We ran r2SCAN+rVV10 on the reaction O-H* + GeCl4 → O-GeCl3* + HCl on OH-terminated amorphous SiO2 (4.1 OH nm⁻²) (1.45 nm² supercell) (remark: one patch of a glass that a learned potential made; the slab has a lower form) and found that its H–Cl separation at the saddle point for the bond that forms is 2.06 Å, its Ge–O separation at the saddle point for the bond that forms is 1.89 Å, its H–O separation at the saddle point for the bond that forms is 1.28 Å, its O-H interatomic distance at the TS geometry (shorter of two bonds broken in the reaction) is 0.99 Å, its longer of the two scissile O–H bond lengths in the TS geometry is 1.12 Å and its Ge–Cl separation at the saddle point for the bond that breaks is 2.64 Å.